Crystal, Space group, Theory, Remark, Result
LaY2H6, Immm, r2SCAN meta-GGA, the crystal is unstable, energy to give off H2 2.04 eV per molecule
ZnLaSiSb, Pmmn, r2SCAN+rVV10, -, volume 23.7 Å³ per atom